According to r2SCAN+D3(BJ), a substitutional Rh impurity at the Cu site in tetragonal SrCu₂O₂ (space group I4₁/amd) (1 in 12) (remark: doubtful) has a substitution energy of 1.51 eV. At the rSCAN level, a substitutional Pb impurity at the Si site (site 3 of 3) in β′-Mg₉Si₅ (1 in 10) (remark: doubtful: it includes the strain energy of another functional's geometry) shows a substitution energy of 0.26 eV. At the SCAN+rVV10 level, Te substituting for Si in CdSiP2 (space group I-42d) (1 in 10) (remark: doubtful: it includes the strain energy of another functional's geometry) shows a substitution energy of 3.37 eV. At the DFT-PBEsol level, Mo substituting for Si in Mg2SiO4 (space group Cmc21) (1 in 6) shows a substitution energy of 3.66 eV. At the DFT (LDA) level, a substitutional Ir impurity at the Lu site in monoclinic lutetium orthotantalate (space group P2/c) (1 in 4) (remark: doubtful: it includes the strain energy of another functional's geometry) shows a substitution energy of 8.86 eV. According to DFT-HSE06, a substitutional Sn impurity at the Rh site in cubic PuRh₃ (space group Pm-3m) (1 in 24) (remark: doubtful: the cells may be in different spin or electronic states, so their differences needn't come from the stated change) has a substitution energy of -30.73 eV. According to DFT-r2SCAN, Sb substituting for Si (site 3 of 5) in Ti4Nb4Si5Ge3 (space group Pm) (1 in 10) has a substitution energy of 1.23 eV. At the OFR2 level, Mo substituting for Nb in CaNb2Ru3 (space group P4/mmm) (1 in 8) (remark: doubtful: it includes the strain energy of another functional's geometry) shows a substitution energy of 1.33 eV. At the DFT-PBEsol level, a substitutional Pb impurity at the Sb site in rhombohedral LaYSbTe (space group R3m) (1 in 7) shows a substitution energy of 1.26 eV. At the DFT-r2SCAN level, a substitutional In impurity at the Nb site in orthorhombic NbPd₂ (space group Immm) (1 in 9) shows a substitution energy of 0.46 eV. According to vdW-DF2, a substitutional Bi impurity at the Mg site in huanzalaite (magnesium wolframate) (1 in 4) (remark: doubtful: it includes the strain energy of another functional's geometry) has a substitution energy of 6.03 eV. At the DFT-r2SCAN level, a substitutional Zr impurity at the Yb site in hexagonal YbPdPb (space group P-62m) (1 in 9) (remark: doubtful) shows a substitution energy of 0.80 eV. According to DFT-PBEsol, a substitutional Co impurity (site 1 of 2) in ST12 germanium (1 in 48) has a substitution energy of 1.62 eV. According to HSE06+D3(BJ), a substitutional I impurity at the S site in tetragonal germanium disulphide (space group P4₂/nmc) (1 in 16) (remark: doubtful: it includes the strain energy of another functional's geometry) has a substitution energy of 1.86 eV. According to rev-vdW-DF2, a substitutional Zn impurity at the Cu site in tetragonal copper(II) aluminate (space group I4₁/amd) (1 in 4) (remark: doubtful: it includes the strain energy of another functional's geometry) has a substitution energy of -2.56 eV. At the SevenNet-l3i5 (machine-learned potential) level, a substitutional Pt impurity at the Co site (4-fold site) in hexagonal FeCo₆P₄ (space group P-6m2) (1 in 18) (remark: not the ground state) shows a substitution energy of 0.30 eV.